A surface O atom (bonded to Ti, and to Ta of the adsorbate; accepting an H bond from O; 0.1 Å above the adsorbate-free surface's top heavy atom) beside the adsorbed product of the step O-H* + Ta(NMe2)5 → O-Ta(NMe2)4* + HNMe2 on surface-hydroxylated anatase TiO2(001) (4.7 OH_t/nm²) (surface coverage 0.78 nm⁻²) was studied in r²SCAN+rVV10 (remark: the real surface's full reconstruction is left out; the product may have lower forms), where its O-Ti bond distance equals 1.79 Å, its substrate–adsorbate bond distance d(O–Ta) equals 2.10 Å and its H···A contact length of the accepted hydrogen bond (D = O) equals 1.63 Å.